We ran DFT-r2SCAN on intermetallic Sc2CuAgSn2 (P3m1, no. 156) and found that its real relative permittivity (n² − k²) at 633 nm is 5.2 and its imaginary part of the dielectric function at 633 nm is 29. We ran DFT-r2SCAN on the manganese silicide Mn5Si (P4/mmm, no. 123) and found that its real relative permittivity (n² − k²) at 633 nm is 4.0 and its imaginary part of the dielectric function at 633 nm is 18.